{"formula": "*Hf(NH)I₂ → *Hf(NH)I + *I on the Hf/N-terminated HfN(100) facet", "xc": "harmonic transition-state theory on RPBE//rev-vdW-DF2", "remark": "the program warned about an electronic state", "log10 of the rate constant of the forward reaction in s⁻¹ at 200 °C": 9.2, "log10 of the rate constant of the forward reaction in s⁻¹ at 300 °C": 9.8, "log10 of the rate constant of the forward reaction in s⁻¹ at 400 °C": 10.2, "common logarithm of the rate constant of the back reaction in s⁻¹ per site, at 300 °C and unit coverages": 7.7}
{"formula": "reaction CoCp(CO)2* → Co(CO)2* + (Cp)* on Si-terminated CoSi2(111)", "xc": "harmonic transition-state theory on r2SCAN+rVV10//rev-vdW-DF2", "remark": "the same calculation in rev-vdW-DF2 missed its lab check on barriers; DFT didn't follow the whole path", "log10 of the rate constant of the forward reaction in s⁻¹ at 200 °C": 5.1, "log10 of the rate constant of the forward reaction in s⁻¹ at 300 °C": 6.5, "log10 of the rate constant of the forward reaction in s⁻¹ at 400 °C": 7.5, "common logarithm of the rate constant of the back reaction in s⁻¹ per site, at 300 °C and unit coverages": -3.5, "log10 of the probability of reaction per surface impingement from the gas at 300 °C": 0.0}
{"formula": "dissociation of adsorbed CH₃CCH₃ into CH₃CCH₂* and H* on Si-terminated C54 TiSi₂(111)", "xc": "harmonic transition-state theory on RPBE//rev-vdW-DF2", "log10 of the rate constant of the forward reaction in s⁻¹ at 200 °C": 8.0, "log10 of the rate constant of the forward reaction in s⁻¹ at 300 °C": 8.8, "log10 of the rate constant of the forward reaction in s⁻¹ at 400 °C": 9.4, "common logarithm of the rate constant of the back reaction in s⁻¹ per site, at 300 °C and unit coverages": 7.6}
{"formula": "elementary step SiH₂N(CH₃)₂* → SiHN(CH₃)₂* + H* on the Si-terminated (011) surface of MnP-type RhSi (axes b < a < c)", "xc": "harmonic transition-state theory on optB88-vdW//rev-vdW-DF2", "remark": "the same calculation in rev-vdW-DF2 missed its lab check on barriers", "log10 of the rate constant of the forward reaction in s⁻¹ at 200 °C": 7.8, "log10 of the rate constant of the forward reaction in s⁻¹ at 300 °C": 8.8, "log10 of the rate constant of the forward reaction in s⁻¹ at 400 °C": 9.5, "common logarithm of the rate constant of the back reaction in s⁻¹ per site, at 300 °C and unit coverages": 8.8}
{"formula": "splitting of SiH₃SiHSiH₃* into SiH₃SiH* + SiH₃* on the mixed nickel/silicon-terminated NiSi(111) surface", "xc": "harmonic transition-state theory on r2SCAN+rVV10//rev-vdW-DF2", "remark": "the same calculation in rev-vdW-DF2 missed its lab check on barriers; an earlier saddle may be higher", "log10 of the rate constant of the forward reaction in s⁻¹ at 200 °C": 7.4, "log10 of the rate constant of the forward reaction in s⁻¹ at 300 °C": 8.3, "log10 of the rate constant of the forward reaction in s⁻¹ at 400 °C": 9.0, "common logarithm of the rate constant of the back reaction in s⁻¹ per site, at 300 °C and unit coverages": 2.7}
{"formula": "C₂H₂* + O* → CHC* + OH* on Rh(211)", "xc": "harmonic transition-state theory on optB88-vdW//rev-vdW-DF2", "remark": "the same calculation in rev-vdW-DF2 missed its lab check on barriers", "lg(kf/s⁻¹) at 200 °C, site-normalised, unit coverages": 0.6, "lg(kf/s⁻¹) at 300 °C, site-normalised, unit coverages": 2.9, "lg(kf/s⁻¹) at 400 °C, site-normalised, unit coverages": 4.4, "common logarithm of the rate constant of the back reaction in s⁻¹ per site, at 300 °C and unit coverages": -1.9}
{"formula": "reaction Ru(acac)3* + O* → Ru(acac)2* + CH3C(O)2CHC(CH3)O* on Ru(0001)", "case": "acac: acetylacetonate", "xc": "harmonic transition-state theory on RPBE//rev-vdW-DF2", "remark": "an adsorbed state has a lower form, perhaps behind a barrier; the saddle is only one stage's, and another may be higher; a lower minimum lies just before the saddle; DFT didn't follow the whole path", "lg(kf/s⁻¹) at 200 °C, site-normalised, unit coverages": -2.6, "lg(kf/s⁻¹) at 300 °C, site-normalised, unit coverages": 0.1, "lg(kf/s⁻¹) at 400 °C, site-normalised, unit coverages": 2.0}
{"formula": "the reaction SiH2Cl* → SiHCl* + H* on Si-terminated tetragonal MoSi2(112)", "xc": "harmonic transition-state theory on r2SCAN+rVV10//rev-vdW-DF2", "remark": "the same calculation in rev-vdW-DF2 missed its lab check on barriers; no saddle, as the path falls straight to the products", "log10 of the rate constant of the forward reaction in s⁻¹ at 200 °C": 8.2, "log10 of the rate constant of the forward reaction in s⁻¹ at 300 °C": 8.9, "log10 of the rate constant of the forward reaction in s⁻¹ at 400 °C": 9.3, "common logarithm of the rate constant of the back reaction in s⁻¹ per site, at 300 °C and unit coverages": 5.5}
{"formula": "Al(C₂H₅)₂I* → Al(C₂H₅)₂* + I* on the Al-terminated Al₃Ta(110) surface", "xc": "harmonic transition-state theory on RPBE//rev-vdW-DF2", "log10 of the rate constant of the forward reaction in s⁻¹ at 200 °C": 9.4, "log10 of the rate constant of the forward reaction in s⁻¹ at 300 °C": 9.9, "log10 of the rate constant of the forward reaction in s⁻¹ at 400 °C": 10.2, "common logarithm of the rate constant of the back reaction in s⁻¹ per site, at 300 °C and unit coverages": 9.5, "log10 of the probability of reaction per surface impingement from the gas at 300 °C": -3.9}
{"formula": "the reaction MoOCl2* → MoOCl* + Cl* on Si-terminated Mo5Si3(110)", "xc": "harmonic transition-state theory on r2SCAN+rVV10//rev-vdW-DF2", "remark": "the same calculation in rev-vdW-DF2 missed its lab check on barriers; the barrier may be too low, as DFT didn't follow the whole path; the saddle is mainly another motion than the bond's breaking", "log10 of the rate constant of the forward reaction in s⁻¹ at 200 °C": 4.1, "log10 of the rate constant of the forward reaction in s⁻¹ at 300 °C": 5.8, "log10 of the rate constant of the forward reaction in s⁻¹ at 400 °C": 7.0, "common logarithm of the rate constant of the back reaction in s⁻¹ per site, at 300 °C and unit coverages": 4.5}
{"formula": "reaction NHNH* → 2 NH* on Mo/N-terminated β-Mo2N(001)", "xc": "harmonic transition-state theory on RPBE//rev-vdW-DF2", "log10 of the rate constant of the forward reaction in s⁻¹ at 200 °C": 2.2, "log10 of the rate constant of the forward reaction in s⁻¹ at 300 °C": 4.2, "log10 of the rate constant of the forward reaction in s⁻¹ at 400 °C": 5.7, "common logarithm of the rate constant of the back reaction in s⁻¹ per site, at 300 °C and unit coverages": -8.3, "log10 of the probability of reaction per surface impingement from the gas at 300 °C": 0.0}
{"formula": "reaction cyclo[C(CH3)(SiCl2)CHCHCHCH]* → (MeCp)* + SiCl2* on Si-terminated ZrSi2(021) (axes c < a < b)", "xc": "harmonic transition-state theory on optB88-vdW//rev-vdW-DF2", "remark": "the same calculation in rev-vdW-DF2 missed its lab check on barriers", "log10 of the rate constant of the forward reaction in s⁻¹ at 200 °C": 6.2, "log10 of the rate constant of the forward reaction in s⁻¹ at 300 °C": 7.5, "log10 of the rate constant of the forward reaction in s⁻¹ at 400 °C": 8.4, "common logarithm of the rate constant of the back reaction in s⁻¹ per site, at 300 °C and unit coverages": 1.5}
{"formula": "surface reaction CHNH₂* → CHNH* + H* on the Si-terminated PtSi(011) surface (axes b < a < c)", "xc": "harmonic transition-state theory on r2SCAN+rVV10//rev-vdW-DF2", "remark": "the same calculation in rev-vdW-DF2 missed its lab check on barriers", "log10 of the rate constant of the forward reaction in s⁻¹ at 200 °C": 5.4, "log10 of the rate constant of the forward reaction in s⁻¹ at 300 °C": 6.7, "log10 of the rate constant of the forward reaction in s⁻¹ at 400 °C": 7.6, "common logarithm of the rate constant of the back reaction in s⁻¹ per site, at 300 °C and unit coverages": 3.5}
{"formula": "reaction TaH3(Cp)* → TaH3* + (Cp)* on Si-terminated TaSi2(10-12)", "xc": "harmonic transition-state theory on optB88-vdW//rev-vdW-DF2", "remark": "the same calculation in rev-vdW-DF2 missed its lab check on barriers; the surface itself rearranges; a much lower path may exist; DFT didn't follow the whole path", "log10 of the rate constant of the forward reaction in s⁻¹ at 200 °C": -12.6, "log10 of the rate constant of the forward reaction in s⁻¹ at 300 °C": -8.2, "log10 of the rate constant of the forward reaction in s⁻¹ at 400 °C": -5.1, "common logarithm of the rate constant of the back reaction in s⁻¹ per site, at 300 °C and unit coverages": 3.0}
{"formula": "reaction Ir(cod)(Cp)* + H* → Ir(cod)* + CpH* on Ir(111)", "case": "cod: 1,5-cyclooctadiene", "xc": "harmonic transition-state theory on r2SCAN+rVV10//rev-vdW-DF2", "remark": "the same calculation in rev-vdW-DF2 missed its lab check on barriers; the path may rise further; only an estimate, as no saddle converged", "lg(kf/s⁻¹) at 200 °C, site-normalised, unit coverages": -2.0, "lg(kf/s⁻¹) at 300 °C, site-normalised, unit coverages": 0.6, "lg(kf/s⁻¹) at 400 °C, site-normalised, unit coverages": 2.4, "common logarithm of the rate constant of the back reaction in s⁻¹ per site, at 300 °C and unit coverages": -21.1}
{"formula": "SiH₃N(CH₃)₂* → N(CH₃)₂* + SiH₃* on Si-terminated IrSi(011) (lattice parameters b < a < c)", "xc": "harmonic transition-state theory on RPBE//rev-vdW-DF2", "remark": "a pose with a barely broken bond is lower; it probably has a faster way to split; only an estimate, as no saddle converged", "log10 of the rate constant of the forward reaction in s⁻¹ at 200 °C": 11.2, "log10 of the rate constant of the forward reaction in s⁻¹ at 300 °C": 11.5, "log10 of the rate constant of the forward reaction in s⁻¹ at 400 °C": 11.7}
{"formula": "reaction cyclo[CH2CH2CH2CH2CH2]* → cyclo[CH2CH2CH2CH2CH]* + H* on Al-terminated γ-TiAl(110)", "xc": "harmonic transition-state theory on optB88-vdW//rev-vdW-DF2", "remark": "the same calculation in rev-vdW-DF2 missed its lab check on barriers", "log10 of the rate constant of the forward reaction in s⁻¹ at 200 °C": -2.3, "log10 of the rate constant of the forward reaction in s⁻¹ at 300 °C": 0.1, "log10 of the rate constant of the forward reaction in s⁻¹ at 400 °C": 1.9, "common logarithm of the rate constant of the back reaction in s⁻¹ per site, at 300 °C and unit coverages": 1.9, "log10 of the probability of reaction per surface impingement from the gas at 300 °C": -11.7}
{"formula": "reaction Ti(N(CH3)2)2(HCl)(NH2)Cl* → Ti(N(CH3)2)2(NH2)Cl* + HCl* on N/Ti-terminated TiN(100)", "xc": "harmonic transition-state theory on optB88-vdW//rev-vdW-DF2", "remark": "the same calculation in rev-vdW-DF2 missed its lab check on barriers; freeing the products takes more than this barrier; only an estimate, as no saddle converged; a reactant or product has no intact minimum", "log10 of the rate constant of the forward reaction in s⁻¹ at 200 °C": 10.8, "log10 of the rate constant of the forward reaction in s⁻¹ at 300 °C": 11.1, "log10 of the rate constant of the forward reaction in s⁻¹ at 400 °C": 11.4}
{"formula": "splitting of Al(CH₂CHCH₂)(CH₃)₂* into Al(CH₂CHCH₂)(CH₃)* + CH₃* on the mixed aluminum/nickel-terminated NiAl(110) surface", "xc": "harmonic transition-state theory on RPBE//rev-vdW-DF2", "log10 of the rate constant of the forward reaction in s⁻¹ at 200 °C": 7.6, "log10 of the rate constant of the forward reaction in s⁻¹ at 300 °C": 8.4, "log10 of the rate constant of the forward reaction in s⁻¹ at 400 °C": 9.0, "common logarithm of the rate constant of the back reaction in s⁻¹ per site, at 300 °C and unit coverages": 7.9, "log10 of the probability of reaction per surface impingement from the gas at 300 °C": -10.6}
{"formula": "CH₂NH* → CH₂N* + H* on the Al-terminated RuAl(100) surface", "xc": "harmonic transition-state theory on rev-vdW-DF2", "remark": "this method missed its lab check on barriers", "log10 of the rate constant of the forward reaction in s⁻¹ at 200 °C": -2.7, "log10 of the rate constant of the forward reaction in s⁻¹ at 300 °C": 0.1, "log10 of the rate constant of the forward reaction in s⁻¹ at 400 °C": 2.1, "common logarithm of the rate constant of the back reaction in s⁻¹ per site, at 300 °C and unit coverages": 0.8, "log10 of the probability of reaction per surface impingement from the gas at 300 °C": -2.6}
{"formula": "Al(CH₃)F(ads) → Al(CH₃)(ads) + F(ads) on the Mo(321) surface", "xc": "harmonic transition-state theory on r2SCAN+rVV10//rev-vdW-DF2", "remark": "the same calculation in rev-vdW-DF2 missed its lab check on barriers", "log10 of the rate constant of the forward reaction in s⁻¹ at 200 °C": 11.6, "log10 of the rate constant of the forward reaction in s⁻¹ at 300 °C": 11.8, "log10 of the rate constant of the forward reaction in s⁻¹ at 400 °C": 12.0, "common logarithm of the rate constant of the back reaction in s⁻¹ per site, at 300 °C and unit coverages": 8.8}
{"formula": "reaction SiN(C(CH3)(NCH(CH3)2))(CH(CH3)2)* → iPr-amd* + Si* on Si-terminated NiSi2(111)", "case": "iPr-amd: N,N'-diisopropylacetamidinate", "xc": "harmonic transition-state theory on rev-vdW-DF2", "remark": "this method missed its lab check on barriers", "log10 of the rate constant of the forward reaction in s⁻¹ at 200 °C": 4.6, "log10 of the rate constant of the forward reaction in s⁻¹ at 300 °C": 6.2, "log10 of the rate constant of the forward reaction in s⁻¹ at 400 °C": 7.3, "common logarithm of the rate constant of the back reaction in s⁻¹ per site, at 300 °C and unit coverages": 3.0}
{"formula": "AlH₂Cl(ads) → AlHCl(ads) + H(ads) on the W(110) surface", "xc": "harmonic transition-state theory on rev-vdW-DF2", "remark": "this method missed its lab check on barriers", "log10 of the rate constant of the forward reaction in s⁻¹ at 200 °C": 12.9, "log10 of the rate constant of the forward reaction in s⁻¹ at 300 °C": 12.9, "log10 of the rate constant of the forward reaction in s⁻¹ at 400 °C": 12.9, "common logarithm of the rate constant of the back reaction in s⁻¹ per site, at 300 °C and unit coverages": 11.3, "log10 of the probability of reaction per surface impingement from the gas at 300 °C": 0.0}
{"formula": "elementary step MoO(OH)Cl₂(ads) + H(ads) → MoOCl₂(ads) + H₂O(ads) on the Si-terminated (110) surface of Mo₃Si", "xc": "harmonic transition-state theory on r2SCAN+rVV10//rev-vdW-DF2", "remark": "the same calculation in rev-vdW-DF2 missed its lab check on barriers; a lower path, on which other bonds change too, may exist; only an estimate, as no saddle converged", "lg(kf/s⁻¹) at 200 °C, site-normalised, unit coverages": -5.2, "lg(kf/s⁻¹) at 300 °C, site-normalised, unit coverages": -1.8, "lg(kf/s⁻¹) at 400 °C, site-normalised, unit coverages": 0.5, "common logarithm of the rate constant of the back reaction in s⁻¹ per site, at 300 °C and unit coverages": 0.9}
{"formula": "the reaction Ta(CH3)2(NH2)Cl2* → Ta(CH3)2(NH)Cl2* + H* on N-terminated ε-TaN(10-11)", "xc": "harmonic transition-state theory on optB88-vdW//rev-vdW-DF2", "remark": "the same calculation in rev-vdW-DF2 missed its lab check on barriers; a reactant or product has no intact minimum", "log10 of the rate constant of the forward reaction in s⁻¹ at 200 °C": 3.5, "log10 of the rate constant of the forward reaction in s⁻¹ at 300 °C": 5.4, "log10 of the rate constant of the forward reaction in s⁻¹ at 400 °C": 6.8}
{"formula": "Al(C₂H₅)Cl₂* → Al(C₂H₅)Cl* + Cl* on the Al-terminated Al₃Ti(110) surface", "xc": "harmonic transition-state theory on RPBE//rev-vdW-DF2", "log10 of the rate constant of the forward reaction in s⁻¹ at 200 °C": 11.0, "log10 of the rate constant of the forward reaction in s⁻¹ at 300 °C": 11.3, "log10 of the rate constant of the forward reaction in s⁻¹ at 400 °C": 11.5, "common logarithm of the rate constant of the back reaction in s⁻¹ per site, at 300 °C and unit coverages": 11.8, "log10 of the probability of reaction per surface impingement from the gas at 300 °C": -0.1}
{"formula": "CH₃NCC(CH₂)O* → CH₃NC* + CH₂CO* on Ni-terminated δ-Ni₂Si(100) (lattice parameters b < a < c)", "xc": "harmonic transition-state theory on optB88-vdW//rev-vdW-DF2", "remark": "the same calculation in rev-vdW-DF2 missed its lab check on barriers", "log10 of the rate constant of the forward reaction in s⁻¹ at 200 °C": 5.5, "log10 of the rate constant of the forward reaction in s⁻¹ at 300 °C": 7.2, "log10 of the rate constant of the forward reaction in s⁻¹ at 400 °C": 8.4, "common logarithm of the rate constant of the back reaction in s⁻¹ per site, at 300 °C and unit coverages": 6.2}
{"formula": "CNH(ads) → CN(ads) + H(ads) on the Cu(111) surface", "xc": "harmonic transition-state theory on RPBE//rev-vdW-DF2", "log10 of the rate constant of the forward reaction in s⁻¹ at 200 °C": 2.8, "log10 of the rate constant of the forward reaction in s⁻¹ at 300 °C": 4.6, "log10 of the rate constant of the forward reaction in s⁻¹ at 400 °C": 5.8, "common logarithm of the rate constant of the back reaction in s⁻¹ per site, at 300 °C and unit coverages": 2.3}
{"formula": "cyclo[C(CH₂CH₃)(O)CHCHCHCH](ad) → C5H4Et(ad) + O(ad) on cobalt (0001)", "xc": "harmonic transition-state theory on RPBE//rev-vdW-DF2", "log10 of the rate constant of the forward reaction in s⁻¹ at 200 °C": 9.2, "log10 of the rate constant of the forward reaction in s⁻¹ at 300 °C": 9.9, "log10 of the rate constant of the forward reaction in s⁻¹ at 400 °C": 10.4, "common logarithm of the rate constant of the back reaction in s⁻¹ per site, at 300 °C and unit coverages": -0.2}
{"formula": "*CH₂CH → *CH₂C + *H on the Al/Rh-terminated RhAl(110) facet", "xc": "harmonic transition-state theory on rev-vdW-DF2", "remark": "this method missed its lab check on barriers", "log10 of the rate constant of the forward reaction in s⁻¹ at 200 °C": 8.9, "log10 of the rate constant of the forward reaction in s⁻¹ at 300 °C": 9.6, "log10 of the rate constant of the forward reaction in s⁻¹ at 400 °C": 10.2, "common logarithm of the rate constant of the back reaction in s⁻¹ per site, at 300 °C and unit coverages": 9.6}
{"formula": "*SiClI → *SiCl + *I on the Co/Si-terminated CoSi(100) facet", "xc": "harmonic transition-state theory on RPBE//rev-vdW-DF2", "log10 of the rate constant of the forward reaction in s⁻¹ at 200 °C": 10.1, "log10 of the rate constant of the forward reaction in s⁻¹ at 300 °C": 10.5, "log10 of the rate constant of the forward reaction in s⁻¹ at 400 °C": 10.8, "common logarithm of the rate constant of the back reaction in s⁻¹ per site, at 300 °C and unit coverages": 10.3}
{"formula": "HfSi(210) surface reaction CH₃CH₂CH₂* → CH₃CH₂CH* + H* (Si-terminated slab, cell edges b < c < a)", "xc": "harmonic transition-state theory on rev-vdW-DF2", "remark": "this method missed its lab check on barriers", "log10 of the rate constant of the forward reaction in s⁻¹ at 200 °C": 6.9, "log10 of the rate constant of the forward reaction in s⁻¹ at 300 °C": 7.9, "log10 of the rate constant of the forward reaction in s⁻¹ at 400 °C": 8.6, "common logarithm of the rate constant of the back reaction in s⁻¹ per site, at 300 °C and unit coverages": 3.9}